Calculated properties

Within LDA, CoNiAl3 [P3m1] (remark: doubtful: it includes the strain energy of another functional's geometry) is found to have an alloy formation enthalpy from the P-3m1 parent compounds Co2Al3 and Ni2Al3 of -4.088 meV/atom.